Calculated properties

crystal; system; method; remark; activation energy of diffusion [eV]
additional B atom in a-TiN; average over simulation cells, zero-point energy not included; PBEsol on rescaled r2SCAN geometries; "not checked against measurements; the glass itself settled at a site, which makes this unsure; a most stable site has a host atom moved to another place, and a lower one may have been missed; an unconverged hop may be higher; for H in metallic glasses such barriers are mostly above the measured ones; a learned potential made the glass"; 2.46